Relaxed structures from a DFT study of B on C's site next to Ga on Si's site in SiC (P63mc)

They can include metastable forms and reference structures, such as a clean host or a free molecule. Learned potentials proposed many of the starting structures, and made any amorphous part.

A periodic cell (BC199GaSi199, charge -1, net moment 1 μB), relaxed in DD-r2SCAN (15.1% exact exchange):
400
Lattice="15.3472 0 0 -7.6736 13.291 0 0 0 20.0951" pbc="T T T"
Si 3.067 0.006 0.003
Si 6.14 0.003 0.001
Si 9.207 0.003 0.001
Si 12.28 0.006 0.003
Si 7.673 2.662 -0.001
Si 0 5.309 0
Si 6.14 5.32 -0.002
Si 9.207 5.32 -0.002
Si -4.606 7.978 0
Si -1.535 7.973 0.001
Si 1.535 7.973 0.001
Si 4.605 7.978 0
Si 7.673 7.982 0.001
Si -6.142 10.641 0.003
Si -3.071 10.636 0.002
Si 0 10.633 0.001
Si 3.07 10.636 0.002
Si 6.142 10.641 0.003
C 1.636 2.701 1.838
C 13.711 2.701 1.838
B 7.673 13.154 1.834
C 3.114 0.002 1.888
C 6.151 0 1.884
C 9.195 0 1.884
C 12.232 0.002 1.888
C 4.628 2.662 1.882
C 7.673 2.661 1.883
C 10.718 2.662 1.882
C 0 5.307 1.884
C 3.081 5.329 1.881
C 6.142 5.321 1.882
C 9.205 5.321 1.882
C 12.266 5.329 1.881
C -4.601 7.97 1.884
C -1.533 7.971 1.884
C 1.533 7.971 1.884
C 4.601 7.97 1.884
C 7.673 7.98 1.885
C -6.12 10.609 1.887
C -3.063 10.63 1.887
C 0 10.63 1.885
C 3.062 10.63 1.887
C 6.12 10.609 1.887
Si 3.088 1.779 2.505
Si 6.146 1.773 2.51
Si 9.2 1.773 2.51
Si 12.259 1.779 2.505
Ga 0 1.853 2.547
Si -1.552 4.425 2.502
Si 1.552 4.425 2.502
Si 4.609 4.431 2.509
Si 7.673 4.432 2.51
Si 10.737 4.431 2.509
Si -3.071 7.088 2.511
Si 0 7.078 2.511
Si 3.071 7.088 2.511
Si 6.14 7.092 2.511
Si 9.207 7.092 2.511
Si -4.597 9.738 2.514
Si -1.533 9.742 2.512
Si 1.532 9.742 2.512
Si 4.596 9.737 2.514
Si 7.673 9.757 2.515
Si -6.079 12.394 2.545
Si -3.052 12.407 2.513
Si 0 12.403 2.512
Si 3.051 12.407 2.513
Si 6.079 12.394 2.545
C 3.072 1.769 4.405
C 6.141 1.771 4.404
C 9.206 1.771 4.404
C 12.274 1.769 4.405
C -1.537 4.422 4.401
C 1.537 4.422 4.401
C 4.606 4.429 4.402
C 7.673 4.43 4.402
C 10.741 4.429 4.402
C -3.069 7.084 4.404
C 0 7.082 4.402
C 3.068 7.084 4.404
C 6.139 7.089 4.403
C 9.208 7.089 4.403
C -4.6 9.741 4.406
C -1.533 9.742 4.404
C 1.533 9.742 4.404
C 4.599 9.741 4.406
C 7.673 9.75 4.409
C -6.117 12.394 4.439
C -3.062 12.402 4.407
C 0 12.402 4.405
C 3.062 12.402 4.407
C 6.116 12.394 4.439
C 0 1.766 4.523
Si 1.533 2.648 5.042
Si 13.813 2.648 5.042
Si 4.602 2.655 5.022
Si 7.673 2.657 5.023
Si 10.744 2.655 5.022
Si 0 5.305 5.017
Si 3.067 5.309 5.021
Si 6.138 5.316 5.022
Si 9.208 5.316 5.022
Si 12.28 5.309 5.021
Si -4.602 7.971 5.024
Si -1.534 7.969 5.022
Si 1.533 7.969 5.022
Si 4.602 7.971 5.024
Si 7.673 7.978 5.023
Si -6.133 10.63 5.034
Si -3.068 10.631 5.023
Si 0 10.63 5.023
Si 3.067 10.631 5.023
Si 6.132 10.63 5.034
Si -4.597 13.29 5.034
Si -1.533 13.29 5.024
Si 1.533 13.29 5.024
Si 4.597 13.29 5.034
Si 7.673 13.283 5.033
C 3.075 0 6.919
C 6.14 -0.001 6.911
C 9.207 -0.001 6.911
C 12.271 0 6.919
C 1.545 2.66 6.929
C 4.607 2.658 6.911
C 7.673 2.658 6.909
C 10.74 2.658 6.911
C 13.802 2.66 6.929
C 0 5.312 6.906
C 3.07 5.314 6.909
C 6.139 5.315 6.908
C 9.208 5.315 6.908
C 12.276 5.314 6.909
C -1.535 7.971 6.908
C 1.534 7.971 6.908
C 4.603 7.971 6.91
C 7.673 7.972 6.91
C 10.743 7.971 6.91
C -3.069 10.631 6.91
C 0 10.631 6.909
C 3.068 10.631 6.91
C 6.137 10.625 6.919
C 9.209 10.625 6.919
C 7.673 13.276 6.928
Si 1.534 0.882 7.541
Si 4.606 0.887 7.54
Si 7.673 0.886 7.537
Si 10.741 0.887 7.54
Si 13.813 0.882 7.541
Si 0 3.539 7.539
Si 3.073 3.543 7.544
Si 6.139 3.543 7.535
Si 9.208 3.543 7.535
Si 12.274 3.543 7.544
Si -1.534 6.198 7.534
Si 1.534 6.198 7.534
Si 4.603 6.2 7.535
Si 7.673 6.201 7.535
Si 10.744 6.2 7.535
Si -3.069 8.858 7.535
Si 0 8.858 7.535
Si 3.069 8.858 7.535
Si 6.138 8.857 7.539
Si 9.209 8.857 7.539
Si -4.604 11.517 7.539
Si -1.535 11.518 7.536
Si 1.534 11.518 7.536
Si 4.603 11.517 7.539
Si 7.673 11.512 7.546
C 1.535 0.884 9.433
C 4.606 0.887 9.431
C 7.673 0.886 9.428
C 10.741 0.887 9.431
C 13.811 0.884 9.433
C 0 3.544 9.431
C 3.073 3.545 9.433
C 6.14 3.544 9.427
C 9.207 3.544 9.427
C 12.274 3.545 9.433
C -1.535 6.201 9.426
C 1.535 6.201 9.426
C 4.604 6.201 9.427
C 7.673 6.201 9.427
C 10.742 6.201 9.427
C -3.069 8.859 9.427
C 0 8.86 9.426
C 3.069 8.859 9.427
C 6.138 8.857 9.43
C 9.208 8.857 9.43
C -4.604 11.517 9.43
C -1.535 11.518 9.427
C 1.534 11.518 9.427
C 4.603 11.517 9.43
C 7.673 11.513 9.435
Si 3.07 -0.001 10.048
Si 6.139 0 10.048
Si 9.207 0 10.048
Si 12.277 -0.001 10.048
Si 1.536 2.657 10.048
Si 4.606 2.659 10.05
Si 7.673 2.658 10.047
Si 10.741 2.659 10.05
Si 13.811 2.657 10.048
Si -3.071 5.316 10.048
Si 0 5.315 10.046
Si 3.07 5.316 10.048
Si 6.139 5.316 10.047
Si 9.208 5.316 10.047
Si -4.604 7.973 10.047
Si -1.535 7.973 10.046
Si 1.534 7.973 10.046
Si 4.604 7.973 10.047
Si 7.673 7.973 10.048
Si -6.139 10.63 10.05
Si -3.069 10.632 10.047
Si 0 10.632 10.047
Si 3.069 10.632 10.047
Si 6.138 10.63 10.05
Si 7.673 13.289 10.049
C 0 0 11.932
C 3.071 0 11.932
C 6.14 0 11.931
C 9.207 0 11.931
C 12.276 0 11.932
C -1.536 2.659 11.931
C 1.535 2.659 11.931
C 4.605 2.659 11.933
C 7.673 2.659 11.931
C 10.741 2.659 11.933
C -3.07 5.318 11.931
C 0 5.318 11.93
C 3.07 5.318 11.931
C 6.139 5.317 11.931
C 9.208 5.317 11.931
C -4.604 7.974 11.931
C -1.535 7.975 11.93
C 1.534 7.975 11.93
C 4.603 7.974 11.931
C 7.673 7.974 11.932
C -6.138 10.632 11.933
C -3.068 10.632 11.931
C 0 10.632 11.931
C 3.068 10.632 11.931
C 6.137 10.632 11.933
Si 0 1.773 12.558
Si 3.07 1.773 12.559
Si 6.139 1.772 12.56
Si 9.207 1.772 12.56
Si 12.277 1.773 12.559
Si -1.535 4.432 12.558
Si 1.534 4.432 12.558
Si 4.604 4.431 12.56
Si 7.673 4.431 12.559
Si 10.743 4.431 12.56
Si -3.069 7.09 12.56
Si 0 7.089 12.56
Si 3.069 7.09 12.56
Si 6.138 7.089 12.56
Si 9.208 7.089 12.56
Si -4.603 9.747 12.559
Si -1.535 9.747 12.56
Si 1.534 9.747 12.56
Si 4.603 9.747 12.559
Si 7.673 9.747 12.56
Si -6.139 12.405 12.559
Si -3.068 12.404 12.559
Si 0 12.404 12.56
Si 3.068 12.404 12.559
Si 6.138 12.405 12.559
C 0 1.775 14.445
C 3.07 1.774 14.446
C 6.14 1.772 14.448
C 9.207 1.772 14.448
C 12.276 1.774 14.446
C -1.535 4.434 14.445
C 1.535 4.434 14.445
C 4.604 4.432 14.448
C 7.673 4.431 14.449
C 10.742 4.432 14.448
C -3.07 7.091 14.448
C 0 7.091 14.449
C 3.069 7.091 14.448
C 6.138 7.09 14.449
C 9.208 7.09 14.449
C -4.602 9.747 14.447
C -1.534 9.747 14.45
C 1.534 9.747 14.45
C 4.602 9.747 14.447
C 7.673 9.748 14.448
C -6.138 12.406 14.446
C -3.067 12.405 14.447
C 0 12.405 14.449
C 3.067 12.405 14.447
C 6.138 12.406 14.446
Si 0 0.002 15.067
Si 3.072 0 15.066
Si 6.139 0 15.071
Si 9.208 0 15.071
Si 12.275 0 15.066
Si -1.535 2.662 15.065
Si 1.534 2.662 15.065
Si 4.605 2.659 15.068
Si 7.673 2.659 15.07
Si 10.742 2.659 15.068
Si -3.07 5.32 15.068
Si 0 5.318 15.07
Si 3.069 5.32 15.068
Si 6.139 5.318 15.071
Si 9.208 5.318 15.071
Si -4.604 7.977 15.071
Si -1.535 7.976 15.072
Si 1.534 7.976 15.072
Si 4.603 7.977 15.071
Si 7.673 7.977 15.071
Si -6.137 10.634 15.067
Si -3.069 10.634 15.071
Si 0 10.633 15.072
Si 3.068 10.634 15.071
Si 6.136 10.634 15.067
C 0 0.004 16.945
C 3.075 0 16.944
C 12.272 0 16.944
C -1.537 2.666 16.942
C 1.537 2.666 16.942
C 4.607 2.659 16.948
C 10.739 2.66 16.948
C -3.071 5.322 16.948
C 3.07 5.322 16.948
C -6.135 10.634 16.945
C 6.134 10.634 16.945
C 6.14 0.001 16.953
C 9.207 0.001 16.953
C 7.673 2.66 16.952
C 0 5.319 16.952
C 6.139 5.319 16.953
C 9.207 5.319 16.953
C -4.604 7.978 16.953
C -1.535 7.976 16.955
C 1.534 7.976 16.955
C 4.604 7.978 16.953
C 7.673 7.978 16.953
C -3.069 10.634 16.954
C 0 10.634 16.955
C 3.068 10.634 16.954
Si 1.543 0.894 17.568
Si 4.604 0.888 17.583
Si 7.673 0.888 17.583
Si 10.742 0.888 17.583
Si 13.804 0.894 17.568
Si 0 3.544 17.582
Si 3.074 3.549 17.575
Si 6.139 3.547 17.582
Si 9.207 3.547 17.582
Si 12.273 3.549 17.575
Si -1.535 6.203 17.584
Si 1.535 6.203 17.584
Si 4.604 6.206 17.582
Si 7.673 6.206 17.584
Si 10.742 6.206 17.582
Si -3.07 8.863 17.585
Si 0 8.862 17.585
Si 3.069 8.863 17.585
Si 6.138 8.865 17.584
Si 9.208 8.865 17.584
Si -4.605 11.523 17.583
Si -1.535 11.521 17.585
Si 1.534 11.521 17.585
Si 4.604 11.523 17.583
Si 7.673 11.515 17.568
C 1.554 0.901 19.436
C 13.793 0.901 19.436
C 7.673 11.505 19.44
C 4.608 0.889 19.471
C 7.673 0.889 19.472
C 10.739 0.889 19.471
C 0 3.543 19.469
C 6.142 3.549 19.47
C 9.204 3.549 19.47
C 3.083 3.555 19.453
C 12.264 3.555 19.453
C -1.535 6.202 19.472
C 1.535 6.202 19.472
C 4.607 6.208 19.47
C 7.673 6.208 19.472
C 10.74 6.208 19.47
C -3.069 8.862 19.474
C 0 8.861 19.474
C 3.068 8.862 19.474
C 6.137 8.865 19.472
C 9.209 8.865 19.472
C -4.604 11.523 19.473
C -1.534 11.52 19.474
C 1.534 11.52 19.474
C 4.603 11.523 19.473
Si 0 0.017 20.031
Si 1.551 2.663 20.086
Si 4.607 2.663 20.093
Si 10.739 2.663 20.093
Si 13.795 2.663 20.086
Si 3.074 5.318 20.091
Si 12.273 5.318 20.091

A periodic cell (BC199GaSi199, charge -2), relaxed in DD-r2SCAN (15.1% exact exchange):
400
Lattice="15.3472 0 0 -7.6736 13.291 0 0 0 20.0951" pbc="T T T"
Si 3.059 0.006 0.009
Si 6.137 0.003 0.002
Si 9.21 0.003 0.002
Si 12.288 0.006 0.009
Si 1.547 2.659 0.011
Si 4.603 2.66 0.001
Si 7.673 2.66 0
Si 10.743 2.66 0.001
Si 13.799 2.659 0.011
Si 0 5.307 0.006
Si 3.073 5.315 0.002
Si 6.139 5.317 -0.001
Si 9.208 5.317 -0.001
Si 12.274 5.315 0.002
Si -1.536 7.972 0.003
Si 1.535 7.972 0.003
Si 4.606 7.975 0.002
Si 7.673 7.978 0
Si 10.741 7.975 0.002
Si -3.075 10.636 0.004
Si 0 10.634 0.002
Si 3.074 10.636 0.004
Si 6.146 10.636 0.006
Si 9.2 10.636 0.006
C 1.639 2.731 1.848
C 13.708 2.731 1.848
C 3.103 0 1.888
C 6.149 -0.001 1.885
C 9.198 -0.001 1.885
C 12.244 0 1.888
C 4.625 2.66 1.884
C 7.673 2.659 1.884
C 10.721 2.66 1.884
C -3.082 5.339 1.884
C 0 5.317 1.886
C 3.082 5.339 1.884
C 6.141 5.318 1.883
C 9.205 5.318 1.883
C -4.599 7.967 1.884
C -1.534 7.975 1.885
C 1.533 7.975 1.885
C 4.598 7.967 1.884
C 7.673 7.972 1.884
C -6.113 10.591 1.886
C -3.065 10.63 1.886
C 0 10.632 1.885
C 3.064 10.63 1.886
C 6.112 10.591 1.886
B 7.673 13.215 1.864
Ga 0 1.786 2.519
Si 3.068 1.782 2.501
Si 6.142 1.773 2.509
Si 9.204 1.773 2.509
Si 12.278 1.782 2.501
Si -1.553 4.427 2.502
Si 1.552 4.427 2.502
Si 4.604 4.431 2.507
Si 7.673 4.431 2.508
Si 10.743 4.431 2.507
Si -3.073 7.089 2.51
Si 0 7.081 2.51
Si 3.072 7.089 2.51
Si 6.138 7.09 2.509
Si 9.208 7.09 2.509
Si -4.602 9.734 2.51
Si -1.535 9.746 2.511
Si 1.534 9.746 2.511
Si 4.601 9.734 2.51
Si 7.673 9.754 2.507
Si -6.127 12.387 2.513
Si -3.065 12.41 2.51
Si 0 12.406 2.511
Si 3.064 12.41 2.51
Si 6.126 12.387 2.513
C 3.068 1.773 4.405
C 6.14 1.772 4.404
C 9.207 1.772 4.404
C 12.279 1.773 4.405
C -1.538 4.432 4.403
C 1.538 4.432 4.403
C 4.605 4.431 4.402
C 7.673 4.43 4.402
C 10.742 4.431 4.402
C -3.07 7.088 4.405
C 0 7.088 4.403
C 3.069 7.088 4.405
C 6.139 7.089 4.403
C 9.208 7.089 4.403
C -4.601 9.742 4.405
C -1.534 9.746 4.404
C 1.533 9.746 4.404
C 4.6 9.742 4.405
C 7.673 9.749 4.406
C -6.122 12.394 4.429
C -3.064 12.404 4.405
C 0 12.404 4.404
C 3.064 12.404 4.405
C 6.121 12.394 4.429
C 0 1.788 4.537
Si 0 0.009 5.013
Si 3.066 -0.001 5.022
Si 6.137 0 5.021
Si 9.209 0 5.021
Si 12.281 -0.001 5.022
Si -1.523 2.655 5.037
Si 1.523 2.655 5.037
Si 4.596 2.655 5.018
Si 7.673 2.657 5.02
Si 10.75 2.655 5.018
Si -3.066 5.312 5.02
Si 0 5.308 5.014
Si 3.065 5.312 5.02
Si 6.137 5.316 5.019
Si 9.21 5.316 5.019
Si -4.603 7.975 5.022
Si -1.534 7.972 5.02
Si 1.534 7.972 5.02
Si 4.603 7.975 5.022
Si 7.673 7.98 5.019
Si -6.136 10.638 5.025
Si -3.071 10.634 5.019
Si 0 10.632 5.021
Si 3.07 10.634 5.019
Si 6.135 10.638 5.025
C 3.073 0.002 6.915
C 6.139 0.001 6.91
C 9.207 0.001 6.91
C 12.273 0.002 6.915
C 1.548 2.666 6.933
C 4.606 2.66 6.91
C 7.673 2.659 6.908
C 10.74 2.66 6.91
C 13.799 2.666 6.933
C 0 5.315 6.908
C 3.072 5.317 6.911
C 6.139 5.316 6.908
C 9.207 5.316 6.908
C 12.275 5.317 6.911
C -1.535 7.974 6.908
C 1.534 7.974 6.908
C 4.604 7.973 6.91
C 7.673 7.973 6.909
C 10.742 7.973 6.91
C -3.069 10.632 6.909
C 0 10.633 6.908
C 3.069 10.632 6.909
C 6.138 10.627 6.917
C 9.208 10.627 6.917
C 7.673 13.28 6.923
Si 1.531 0.886 7.535
Si 4.603 0.887 7.536
Si 7.673 0.886 7.534
Si 10.744 0.887 7.536
Si 13.815 0.886 7.535
Si 0 3.54 7.537
Si 3.072 3.545 7.543
Si 6.138 3.544 7.533
Si 9.208 3.544 7.533
Si 12.275 3.545 7.543
Si -1.535 6.199 7.533
Si 1.534 6.199 7.533
Si 4.603 6.202 7.534
Si 7.673 6.203 7.533
Si 10.743 6.202 7.534
Si -3.07 8.861 7.533
Si 0 8.86 7.533
Si 3.07 8.861 7.533
Si 6.139 8.86 7.536
Si 9.208 8.86 7.536
Si -4.607 11.521 7.534
Si -1.536 11.519 7.533
Si 1.535 11.519 7.533
Si 4.606 11.521 7.534
Si 7.673 11.518 7.539
C 1.535 0.886 9.432
C 4.605 0.887 9.429
C 7.673 0.887 9.427
C 10.741 0.887 9.429
C 13.811 0.886 9.432
C 0 3.546 9.432
C 3.074 3.547 9.435
C 6.14 3.545 9.427
C 9.207 3.545 9.427
C 12.272 3.547 9.435
C -1.536 6.202 9.427
C 1.535 6.202 9.427
C 4.605 6.203 9.427
C 7.673 6.202 9.426
C 10.742 6.203 9.427
C -3.07 8.86 9.426
C 0 8.861 9.426
C 3.069 8.86 9.426
C 6.139 8.858 9.429
C 9.208 8.858 9.429
C -4.604 11.518 9.428
C -1.535 11.519 9.426
C 1.534 11.519 9.426
C 4.603 11.518 9.428
C 7.673 11.515 9.434
Si 0 -0.001 10.046
Si 3.069 0.001 10.046
Si 6.139 0.001 10.046
Si 9.208 0.001 10.046
Si 12.278 0.001 10.046
Si -1.536 2.658 10.046
Si 1.536 2.658 10.046
Si 4.605 2.659 10.049
Si 7.673 2.659 10.046
Si 10.741 2.659 10.049
Si -3.071 5.317 10.048
Si 0 5.316 10.046
Si 3.07 5.317 10.048
Si 6.139 5.316 10.046
Si 9.208 5.316 10.046
Si -4.605 7.974 10.046
Si -1.535 7.974 10.045
Si 1.535 7.974 10.045
Si 4.604 7.974 10.046
Si 7.673 7.974 10.047
Si -6.139 10.632 10.047
Si -3.07 10.633 10.045
Si 0 10.633 10.045
Si 3.07 10.633 10.045
Si 6.139 10.632 10.047
C 0 0 11.931
C 3.07 0 11.931
C 6.139 0 11.931
C 9.207 0 11.931
C 12.276 0 11.931
C -1.536 2.659 11.932
C 1.535 2.659 11.932
C 4.605 2.658 11.933
C 7.673 2.658 11.931
C 10.741 2.658 11.933
C -3.07 5.318 11.932
C 0 5.318 11.931
C 3.069 5.318 11.932
C 6.139 5.317 11.931
C 9.208 5.317 11.931
C -4.604 7.974 11.93
C -1.535 7.975 11.931
C 1.534 7.975 11.931
C 4.603 7.974 11.93
C 7.673 7.974 11.931
C -6.138 10.632 11.931
C -3.069 10.633 11.93
C 0 10.633 11.931
C 3.068 10.633 11.93
C 6.137 10.632 11.931
Si 0 1.772 12.559
Si 3.069 1.772 12.56
Si 6.139 1.772 12.56
Si 9.207 1.772 12.56
Si 12.277 1.772 12.56
Si -1.535 4.431 12.56
Si 1.534 4.431 12.56
Si 4.604 4.431 12.56
Si 7.673 4.43 12.56
Si 10.743 4.431 12.56
Si -3.069 7.09 12.56
Si 0 7.089 12.56
Si 3.069 7.089 12.56
Si 6.138 7.089 12.56
Si 9.208 7.089 12.56
Si -4.603 9.747 12.559
Si -1.535 9.747 12.56
Si 1.534 9.747 12.56
Si 4.603 9.747 12.559
Si 7.673 9.747 12.559
Si -6.139 12.405 12.559
Si -3.069 12.405 12.559
Si 0 12.405 12.56
Si 3.069 12.405 12.559
Si 6.138 12.405 12.559
C 0 1.773 14.446
C 3.07 1.773 14.447
C 6.14 1.771 14.448
C 9.207 1.771 14.448
C 12.277 1.773 14.447
C -1.535 4.433 14.446
C 1.534 4.433 14.446
C 4.604 4.431 14.448
C 7.673 4.431 14.448
C 10.743 4.431 14.448
C -3.069 7.09 14.448
C 0 7.09 14.45
C 3.069 7.09 14.448
C 6.138 7.089 14.448
C 9.208 7.089 14.448
C -4.602 9.746 14.446
C -1.534 9.747 14.449
C 1.534 9.747 14.449
C 4.601 9.746 14.446
C 7.673 9.747 14.446
C -6.138 12.405 14.445
C -3.068 12.404 14.447
C 0 12.405 14.449
C 3.067 12.404 14.447
C 6.138 12.405 14.445
Si 0 0.001 15.073
Si 3.07 -0.001 15.071
Si 6.138 0 15.073
Si 9.208 0 15.073
Si 12.277 -0.001 15.071
Si -1.534 2.66 15.071
Si 1.534 2.66 15.071
Si 4.604 2.657 15.071
Si 7.673 2.658 15.072
Si 10.743 2.657 15.071
Si -3.069 5.318 15.071
Si 0 5.316 15.074
Si 3.068 5.318 15.071
Si 6.138 5.317 15.072
Si 9.208 5.317 15.072
Si -4.604 7.976 15.072
Si -1.535 7.975 15.073
Si 1.534 7.975 15.073
Si 4.603 7.976 15.072
Si 7.673 7.976 15.072
Si -6.137 10.633 15.068
Si -3.07 10.633 15.073
Si 0 10.633 15.073
Si 3.069 10.633 15.073
Si 6.136 10.633 15.068
C 0 0 16.946
C 3.073 -0.001 16.946
C 12.274 -0.001 16.946
C -1.536 2.663 16.945
C 1.536 2.663 16.945
C 4.606 2.658 16.948
C 10.74 2.658 16.948
C -3.07 5.32 16.949
C 3.07 5.32 16.949
C -6.134 10.63 16.942
C 6.133 10.63 16.942
C 6.139 0 16.954
C 9.207 0 16.954
C 7.673 2.658 16.952
C 0 5.317 16.954
C 6.139 5.317 16.952
C 9.208 5.317 16.952
C -4.604 7.975 16.952
C -1.535 7.975 16.955
C 1.534 7.975 16.955
C 4.603 7.975 16.952
C 7.673 7.975 16.952
C -3.069 10.633 16.954
C 0 10.633 16.955
C 3.069 10.633 16.954
Si 1.538 0.89 17.583
Si 4.602 0.886 17.587
Si 7.673 0.886 17.586
Si 10.745 0.886 17.587
Si 13.808 0.89 17.583
Si 0 3.541 17.591
Si 3.072 3.546 17.581
Si 6.138 3.544 17.584
Si 9.208 3.544 17.584
Si 12.275 3.546 17.581
Si -1.535 6.201 17.587
Si 1.534 6.201 17.587
Si 4.603 6.204 17.584
Si 7.673 6.204 17.585
Si 10.743 6.204 17.584
Si -3.07 8.862 17.587
Si 0 8.861 17.587
Si 3.07 8.862 17.587
Si 6.138 8.863 17.585
Si 9.208 8.863 17.585
Si -4.607 11.521 17.587
Si -1.536 11.52 17.587
Si 1.535 11.52 17.587
Si 4.607 11.521 17.587
Si 7.673 11.511 17.574
C 1.548 0.896 19.445
C 13.798 0.896 19.445
C 7.673 11.494 19.432
C 4.607 0.887 19.472
C 7.673 0.887 19.472
C 10.74 0.887 19.472
C 0 3.543 19.474
C 6.141 3.546 19.47
C 9.205 3.546 19.47
C 3.081 3.553 19.455
C 12.265 3.553 19.455
C -1.536 6.203 19.473
C 1.535 6.203 19.473
C 4.606 6.205 19.47
C 7.673 6.203 19.471
C 10.741 6.205 19.47
C -3.069 8.861 19.474
C 0 8.861 19.474
C 3.069 8.861 19.474
C 6.136 8.858 19.47
C 9.21 8.858 19.47
C -4.606 11.52 19.473
C -1.535 11.519 19.474
C 1.534 11.519 19.474
C 4.605 11.52 19.473
Si 7.673 13.284 20.086
